Calculated properties

[r2SCAN on HSE06 geometries] monoclinic ZrO2 (space group P21/c), Hf on Zr's site next to Ti on Zr's site, charge -2, spin 1, about C1 symmetry, nucleus: O with 2 Zr at 1.98 to 2.08 Å and 1 Ti at 2.15 Å, 2.15 Å from the atom with the most spin: oxygen-17 quadrupole coupling constant (QCC) = 0.30 MHz, ∫(ρ↑ − ρ↓) dV over the atom's Voronoi cell = 0.016 electrons